Formula & Space group & Functional & Theoretical band gap [eV] \\
\hline
tetragonal Ca-Au-In compound CaAu$_{2}$In & P4/mmm, no. 123 & hybrid DFT (HSE06) & 0.00 \\
Ca3SnTe4 & I-42m & r²SCAN+SOC & 1.38 \\
tetragonal Sr-Ru-Ga compound SrRuGa$_{3}$ & I4mm, no. 107 & rev-vdW-DF2 & 0.00 \\
rhombohedral ordered AlAs$_{0.4}$Sb$_{0.6}$ & R-3m, no. 166 & DFT-LDA & 0.00 \\
LuBiV2O8 & I-4 & DFT (r2SCAN) & 2.65 \\
NaH & Fm-3m & HSE06@PBE & 4.85 \\
monoclinic CsKLi$_{2}$O$_{2}$ (cesium potassium lithium oxide) & Cm, no. 8 & DD-r²SCANH & 4.85 \\
InAl2NAs2 & I-4m2 & TPSSh & 0.20 \\
tetragonal Pb$_{4}$MgS$_{3}$Se$_{2}$ & I4mm, no. 107 & hybrid DFT (HSE06) & 1.22 \\
rhombohedral AlZrCN & R3m, no. 160 & hybrid DFT (HSE06) & 0.46 \\
Pb5Se4Te & R-3m & r²SCAN+rVV10 & 0.66 \\
tetragonal Y-Sc-Cd-Ag compound YScCdAg & P4mm, no. 99 & hybrid DFT (HSE06) & 0.00 \\